Simulation summary

O3 adsorbed on amorphous HfO2 with 6.7 OH per nm², coverage 0.84 per nm², intact
functional: r2SCAN+rVV10
remark: the gap nearly closes, so it's sensitive to the cell and method; one small patch, and a learned potential made the glass
shortest bond from adsorbate O to surface Hf: 2.31 Å
largest change in O-O bond length on adsorption: 0.082 Å